Computed values

When a (1 0 0)-oriented HfSe surface (I41md, No. 109) (5.3 Å slab) is calculated with HSE06, the vacuum work function is 4.19 eV.
When the (110) surface of Ta2Pd3 (I4/mmm) (4.0 Å film) is calculated with r2SCAN+SOC (remark: doubtful: it includes the strain energy of another functional's geometry), the surface energy per unit area is 2.26 J m-2.
When Te at the S position (Te_{S}) (next to 2 Ag and 2 As) in Ag2AsS3 (Cm, No. 8) (1-in-15 replacement) is calculated with GGA-PBEsol, the substitution energy is 0.36 eV.
When a neutral La vacancy (14-fold site) in La5Ga2Sn (I4/mcm) (32-atom cell, from the pure elements) is calculated with WC (remark: doubtful: it includes the strain energy of another functional's geometry), the E_form is 1.89 eV.
When a (1 0 0)-oriented Ti2CoGe2 surface (P4/mbm, No. 127) (9.1 Å slab) is calculated with r2SCAN+rVV10, the vacuum work function is 4.08 eV.
When a (10-10) film of Ti6CuTe2 (about 12 Å thick (on the ordered crystal's own axes), with Zr for the outermost Ti) is calculated with LDA (remark: doubtful), the vacuum work function is 3.46 eV.
When ordered Ag6Sn0.5Ge0.5SO8 (I-4m2, No. 119) is calculated with N12 (remark: doubtful: it includes the strain energy of another functional's geometry), the formation enthalpy is -0.70 eV per atom.
When PbCaGeO4 (Fdd2, No. 43) is calculated with SevenNet-0 (machine-learned potential) (remark: doubtful: the cell and its end members may not have kept one structure), the energy of mixing ΔE_mix (reference states: Ca2GeO4 and Pb2GeO4, both in space group Fddd) is 0.047 meV per atom.
When PdCu3Au (Cm) is calculated with r²SCAN, the mean atomic volume is 13.5 Å^3/atom.
We ran r2SCAN+SOC on a neutral H interstitial in HfTi3C2 (P63/mmc) (48-atom cell, from the pure elements) (remark: doubtful: it includes the strain energy of another functional's geometry) and found that its E_form is -0.73 eV.
We ran GGA-PBEsol on I at the S position (I_{S}) (next to 4 Cd) in ordered Cd0.5Hg0.5S0.5Se0.5 (P3m1, No. 156) (1-in-9 replacement) and found that its substitution energy is 0.60 eV.
When a neutral missing N atom (v_{N}) in ZnTi4N2 (Cmcm, No. 63) (42-atom supercell, referenced to the pure elements) is calculated with SG4 (remark: doubtful: it includes the strain energy of another functional's geometry), the E_form is 4.47 eV.
We ran GFN1-xTB (tight binding) on P at the Se position (P_{Se}) in Mo3TaS7Se (P3m1, No. 156) (1-in-4 replacement) and found that its DOS near EF (about ±0.4 eV) is 0.342 states/eV per atom.
We ran r²SCAN on a (1 1 0)-oriented MoW5 surface (P4/mmm, No. 123) (6.7 Å slab) and found that its vacuum work function is 4.87 eV.
When ordered BeGeP0.5Sb1.5 (C2, No. 5) is calculated with HSE06, the mean atomic volume is 23.0 Å^3/atom.
We ran HISS on Ir2Cu3Al5 (C2/m) and found that its DOS near EF (about ±0.4 eV) is 0.244 states/eV per atom.
We ran MACE-MPA-0 (machine-learned potential) on Mg2SbAsTe4Br2 (Cm, No. 8) and found that its bulk modulus B is 15 GPa.
When a (0 1 0)-oriented MoVO5 surface (Cm, No. 8) (9.3 Å slab) is calculated with HSE06, the vacuum work function is 5.11 eV.
When ordered Ga0.75Al0.25P0.5As0.5 (Pm, No. 6) is calculated with r²SCAN, the reciprocal of the direction-averaged inverse hole effective mass is 0.237 m_e.
We ran r2SCAN+SOC on Hg substituting for Al (11-fold site) in Ba7Al13 (P-3m1) (1 in 26) (remark: doubtful: it includes the strain energy of another functional's geometry) and found that its substitution energy is -0.29 eV.
We ran r²SCAN on a (1 0 0)-oriented GaCuZr surface (Pnma, No. 62) (12.9 Å slab) and found that its DOS near EF (about ±0.2 eV) is 0.757 states/eV per atom.
When a neutral missing Pt atom (v_{Pt}) (site 2 of 3) in Zn4Pt5Zr (P4/mmm, No. 123) (simulation box of 40 atoms) is calculated with r²SCAN, the DOS near EF (about ±0.4 eV) is 0.354 states/eV per atom.
When MgHfPt2Sb2 (I-42d) is calculated with PET-OMAD-S (machine-learned potential), the Hill-averaged shear modulus GH is 44.55 GPa, the aggregate Young's modulus Y (VRH) is 117.5 GPa, the C11 is 152.8 GPa, the C12 is 86.65 GPa, the C13 is 84.53 GPa and the C33 is 151.9 GPa.
When KNa2YBrCl5 (P1) is calculated with HSEsol (remark: doubtful: it includes the strain energy of another functional's geometry), the energy of mixing ΔE_mix (reference states: KNa2YCl6 and KNa2YBr6, both in space group R3) is -0.907 meV per atom.
We ran r2SCAN+D3(BJ) on N at the O position (N_{O}) (site 1 of 3) in Nb4Ba5LiO15 (R-3m, No. 166) (1-in-15 replacement) and found that its DOS near EF (about ±0.4 eV) is 0.000 states/eV per atom.
We ran r2SCAN+D3(BJ) on a neutral native Se interstitial (Se_{i}) in ordered HfS0.6SeTe0.4 (P3m1, No. 156) (simulation box of 45 atoms) and found that its DOS near EF (about ±0.4 eV) is 0.240 states/eV per atom.
When Hg substituting for Ga (10-fold site) in La3Ga3Al8 (Immm) (1 in 9) is calculated with GGA-PBEsol, the a is 4.417 Å, the b lattice parameter is 10.17 Å, the lattice constant c is 12.85 Å, the ⟨d⟩ from the doped site to its 10 NNs is 2.962 Å and the volumetric strain based on volume per atom is 0.478 %.
We ran LDA on As substituting for P in a sheet of AgP2F12 (1 in 6) (remark: doubtful: the average over energy may be far from the value at the Fermi level itself, and can even change the other way) and found that its DOS near EF (about ±0.4 eV) is 0.218 states/eV per atom.
When Tl substituting for In in Sm3InN (Pm-3m) (1 in 8) is calculated with GGA-PBEsol, the substitution energy is 0.09 eV.
We ran BEEF-vdW on a neutral missing Pt atom (v_{Pt}) (site 2 of 3) in Pt8Sc2As (P4/mmm, No. 123) (33-atom supercell, referenced to the pure elements) (remark: doubtful: it includes the strain energy of another functional's geometry) and found that its E_form is 1.69 eV.
When the (100) surface of Ti2Pd2In (P4/mbm) (11.0 Å film) is calculated with SOGGA, the vacuum work function is 3.86 eV.
We ran vdW-DF2 on a neutral missing Mo atom (v_{Mo}) (site 2 of 2) in CoRhRuMo (Pm, No. 6) (simulation box of 32 atoms) and found that its DOS near EF (about ±0.4 eV) is 1.003 states/eV per atom, its degree of spin polarisation around EF is -8.39 %, its total spin moment per cell is 5.389 μ_B and its largest atomic spin magnetic moment is 1.127 μ_B.